{"compound": "rhombohedral ordered MgSe0.5S0.5", "space_group": "R-3m", "method": "TASK", "calculated E_g^dir − E_g (TASK) [eV]": 0.78}